First-principles data

Compound  System  Method  Remark  Result
two-step (AB) thermal ALD of Mo on single-crystal Mo(110), A = MoCl$_4$, B = CH$_3$CH$_2$OH  doses: 10 Pa for 2 s then 100 Pa for 10 s, with 5 s purges  a mean-field microkinetic model on optB88-vdW//rev-vdW-DF2 (worse than guessing on published processes)  this model missed its lab check; no growth of Mo; that may be false, as this functional puts deposition too far uphill  net areal density of Mo atoms added per cycle at 200 °C 0.00 atoms/nm²; net areal density of Mo atoms added per cycle at 300 °C 0.00 atoms/nm²
thermal ALD of MoSi2 on Si-terminated tetragonal MoSi2(112) from MoBr4, then SiH3CH3  doses: 10 Pa for 2 s then 100 Pa for 10 s, with 5 s purges  a mean-field microkinetic model on optB88-vdW//rev-vdW-DF2 (worse than guessing on published processes)  this model missed its lab check; growth from the precursor alone may be false; some by-products' volatility is assumed; saturation is unsure, as dense layers rebuild the surface; self-limited growth, off the film's composition, with solid C favoured  net areal density of Mo atoms added per cycle at 300 °C 0.36 atoms/nm²; net areal density of Si atoms added per cycle at 300 °C 0.13 atoms/nm²
thermal-mode ALD of Mo$_3$Si, step 1 MoO$_2$Br$_2$, step 2 SiHCl$_3$, step 3 H$_2$, on the Si-terminated Mo$_3$Si(110) growth surface  doses: 10 Pa for 2 s then 100 Pa for 10 s then 100 Pa for 10 s, with 5 s purges  a mean-field microkinetic model on rev-vdW-DF2 (worse than guessing on published processes)  this model missed its lab check; some by-products' volatility is assumed; saturation is unsure, as dense layers rebuild the surface; no growth of Mo3Si, with solid SiO2 favoured; that may be false, as this functional puts deposition too far uphill  net areal density of Mo atoms added per cycle at 200 °C 0.076 atoms/nm²; net areal density of Si atoms added per cycle at 200 °C 0.15 atoms/nm²